Calculated properties

At the DFT-PBEsol level, Zn substituting for Ni (4-fold site) in LaNi2As2 (space group Cmme) (1 in 12) shows a cell length a of 5.970 angstrom, a cell length b of 5.978 angstrom, a unit-cell parameter c of 9.397 angstrom, a mean dopant–neighbour distance over the 4 closest atoms of 2.516 angstrom and a relative change in volume per atom of 1.092 %.